{"compound": "Pt2Se8SnTi", "space_group": "P3m1", "system": "neutral Ti-on-Pt antisite defect (site 1 of 2), 36-atom cell, from the pure elements", "method": "r2SCAN", "remark": "doubtful: it includes the strain energy of another functional's geometry", "formation energy [eV]": -1.75}
{"compound": "Sc2CuSe4", "space_group": "I41/amd", "system": "Br substituting for Se, 1 in 16", "method": "PBEsol", "energy of substitution [eV]": -1.08}
{"compound": "IO2PbSb", "space_group": "Cmcm", "method": "PBEsol", "Voigt–Reuss–Hill shear modulus [GPa]": 25.09, "isotropic Young's modulus in the Voigt–Reuss–Hill (VRH) scheme [GPa]": 64.09, "Poisson's ratio from the Hill-averaged bulk and shear moduli": 0.277, "polycrystalline longitudinal elastic wave velocity v_l [km s⁻¹]": 3.272, "transverse acoustic velocity v_T in polycrystalline form [km s⁻¹]": 1.817}
{"compound": "CoRh2Se4", "space_group": "Fd-3m", "method": "PBEsol", "largest normal-mode wavenumber at the simulation cell's Brillouin-zone center [cm⁻¹]": 287.4, "Poisson's ratio from the Hill-averaged bulk and shear moduli": 0.371, "polycrystalline longitudinal elastic wave velocity v_l [km s⁻¹]": 4.846, "transverse acoustic velocity v_T in polycrystalline form [km s⁻¹]": 2.194, "Debye temperature from elastic constants [K]": 281.2}
{"compound": "ordered PbS0.2Te0.8 (110)", "space_group": "C2/m", "system": "8.5 Å film", "method": "r2SCAN", "CBM depth below vacuum [eV]": 3.60}
{"compound": "H6MgSr2", "space_group": "P-3m1", "method": "PBEsol", "remark": "doubtful: two programs disagree under PBEsol", "threshold energy for strong absorption (10 per micrometer) [eV]": 3.458}
{"compound": "Ba2MnO3", "space_group": "C2/c", "method": "PBEsol+U", "remark": "not the ground state", "maximum spin magnetic moment on a single atom [Bohr magnetons]": 4.469}
{"compound": "IrAl5", "space_group": "I4/mcm", "system": "neutral H interstitial, 24-atom cell, Ir-rich", "method": "vdW-DF-cx", "remark": "doubtful: it includes the strain energy of another functional's geometry", "formation energy [eV]": 0.04}